| Formula | Symmetry | Case | Method | Remark | Maximum zone-center phonon frequency (no LO-TO splitting) [cm^-1] |
|---|---|---|---|---|---|
| CsCdClBr2 | P2_1/m, monoclinic | - | r2SCAN+D3(BJ)-ATM | without LO-TO splitting | 256 |
| BaHOI | P6_3mc, hexagonal | - | r2SCAN+D3(BJ) | without LO-TO splitting | 3726 |
| AuGaSSe | R3m, rhombohedral | - | rVV10 | without LO-TO splitting | 276 |
| KLiBeTe2 | P3m1, trigonal | - | r²SCAN | without LO-TO splitting | 469 |
| MgHgZn2Te4 | P-4m2, tetragonal | - | r²SCAN | without LO-TO splitting | 283 |
| CaZnF5 | C2/c, monoclinic | - | r²SCAN | without LO-TO splitting | 575 |
| Cd2SSe | I4_1/amd, tetragonal | (001) in-plane biaxial strain of +0.75% | GGA-PBEsol | without LO-TO splitting | 245 |
| alpha-magnesium dichloride | R-3m, rhombohedral | - | optPBE-vdW | without LO-TO splitting | 337 |
| ZnYScAl | F-43m, cubic | - | LDA | without LO-TO splitting | 272 |
| MgCdS2 | P4/mmm, tetragonal | keeping the MgCdSe2 lattice | rev-vdW-DF2 | without LO-TO splitting | 210 |
| K2Ag2ThS4 | C2/m, monoclinic | +1.6% axial strain in the [100] direction | r²SCAN | without LO-TO splitting | 282 |
| GaAl4N2P3 | I-4m2 | -1.6% biaxial strain in the (001) plane | SG4 | without LO-TO splitting | 586 |